First-principles data

r²SCAN gives GeSiZr4 in P4/mcc a formation energy of -0.8 eV/atom.
HSE06 predicts that Rb2NaAs in P63/mmc has a formation energy of -0.4 eV/atom.
r²SCAN predicts that AgAl6NiPt2 in P3m1 has a formation energy of -0.7 eV/atom.
r²SCAN+D3(BJ) gives GeN8Si3Sn2 in Cc (remark: doubtful: it includes the strain energy of another functional's geometry) a formation energy of -0.6 eV/atom.
r²SCAN+rVV10 gives GeNiZr in P4/nmm a formation energy of -0.8 eV/atom.
HSE06 predicts that CrGa5Ti6 in Immm (remark: doubtful: it includes the strain energy of another functional's geometry) has a formation energy of -0.3 eV/atom.
r²SCAN+D3(BJ) gives Bi4SSe7 in Cm a formation energy of -0.4 eV/atom.
r²SCAN gives Cd5S3Se2 in Immm a formation energy of -0.7 eV/atom.
GGA-PBEsol gives MgPb7S4Se4 in Cm a formation energy of -0.6 eV/atom.
MACE-MPA-0 (machine-learned potential) predicts that SnTaW2 in Ama2 has a formation energy of 0.2 eV/atom.
r²SCAN+SOC gives AsS5Sc4Y2 in P1 a formation energy of -2.1 eV/atom.
HSE06 predicts that B2PSb in R3m (remark: doubtful: it includes the strain energy of another functional's geometry) has a formation energy of 0.1 eV/atom.
GGA-PBEsol predicts that Fe3Ni2 in Pmna has a formation energy of 0.0 eV/atom.
vdW-DF3-opt1 predicts that Pb4CdS5 in Immm (remark: doubtful: it includes the strain energy of another functional's geometry) has a formation energy of -0.6 eV/atom.
GGA-PBEsol predicts that AlB7Sb8 in Imm2 has a formation energy of 0.5 eV/atom.
GGA-PBEsol predicts that N3SiTi4 in P63/mmc has a formation energy of -1.7 eV/atom.
r²SCAN predicts that B3N6NaPb2Sr2 in Fmmm has a formation energy of -0.7 eV/atom.
GGA-PBEsol predicts that Au2GaMg3Y3 in P-62m has a formation energy of -0.6 eV/atom.
MACE-MPA-0 (machine-learned potential) predicts that Li2Mn2Se6Ti in P-31m has a formation energy of -0.9 eV/atom.
PET-OMat-S+D3(BJ) (machine-learned potential) predicts that Mg2P4PbSi in I-4 has a formation energy of -0.2 eV/atom.
MS-B86bl gives AgCu9 in Cmmm (remark: doubtful: it includes the strain energy of another functional's geometry) a formation energy of 0.0 eV/atom.
BEEF-vdW gives copper(II) chromate (CuCrO4) in Cmcm (remark: doubtful: it includes the strain energy of another functional's geometry) a formation energy of -1.3 eV/atom.
PET-OMat-S (machine-learned potential) gives Cd10S2Se5Te3 in Pm a formation energy of -0.6 eV/atom.
AM05 gives AgAuC2N2S2 in Cc (remark: doubtful: it includes the strain energy of another functional's geometry) a formation energy of 0.4 eV/atom.
HSE06 predicts that Cs2TlMnCl6 in Fm-3m (remark: doubtful: it includes the strain energy of another functional's geometry) has a formation energy of -1.6 eV/atom.
r²SCAN+rVV10 gives minium (lead(II,IV) oxide) a formation energy of -1.2 eV/atom. In experiments on it, the formation enthalpy is -172.4 kcal/mol (291 K).
LDA predicts that PtCu5 in C2/m (remark: doubtful: it includes the strain energy of another functional's geometry) has a formation energy of 0.0 eV/atom.
GGA-PBEsol gives Zn2GaPN4 in Pmn21 a formation energy of -0.5 eV/atom.
GGA-PBEsol predicts that Co3Mn in I4/mmm (remark: doubtful) has a formation energy of 0.0 eV/atom.
r²SCAN-L gives CaGaGeRh2 in P4/nmm (remark: doubtful: it includes the strain energy of another functional's geometry) a formation energy of -0.8 eV/atom.
r²SCAN gives GeNi9Pb2 in P-3m1 a formation energy of 0.1 eV/atom.
r²SCAN gives CN4Nb8 in P4/mmm a formation energy of -0.9 eV/atom.